Calculated properties

DD-r²SCANH run on B1 MgSe, +1.2% uniaxial strain along [001] finished: calculated direct band gap = 4.229 eV; vs measured: unstrained MgSe (zincblende, F-43m): band gap 4.0 eV